Simulation summary

Compound	Symmetry	Case	Theory	Remark	Highest zone-center phonon frequency [cm⁻¹]
trigonal CdZnSeTe	P3m1, #156	-	Stillinger-Weber (force field)	without LO-TO splitting	298
hexagonal NaAuTe	P6₃/mmc, #194	uniaxially strained by +1% along [0001]	PBE+D3(BJ)	without LO-TO splitting	154
Heusler TiFe₂Sn	Fm-3m, #225	-0.5% (001) biaxial strain	PBEsol	without LO-TO splitting	277
monoclinic In₂Al₂SbAs₃	Pm, #6	-	LDA	without LO-TO splitting	356
monoclinic TaIrO₄	P2₁/c, #14	-	MACE-MPA-0 (machine-learned potential)	without LO-TO splitting	678
orthorhombic CsO₃Cl	Pnma, #62	-	PBEsol	without LO-TO splitting	949
Ag3Bi2PSe6	P-3m1	-	PET-MAD-S 1.6 (machine-learned potential)	without LO-TO splitting	252
Li2PdO2	Immm	-2.25% uniaxial strain along [010], other dimensions held	PBEsol	without LO-TO splitting	679